## amorphous InGaZnO4 of low density (4.75 g/cm³), O atom (bonded to 3 In; 3.27 Å from the defect) at an O vacancy holding two H (charge 0; as two H on metals; the missing O was bonded to 2 In and 1 Zn; nearest metals In at 2.1 Å, In at 2.5 Å, Zn at 2.5 Å, Zn at 2.6 Å and Zn at 3.7 Å)
LAK on r²SCAN geometries results
remark: such values missed their lab check; a learned potential made the glass
¹⁷O quadrupolar coupling constant C_Q: 4.74 MHz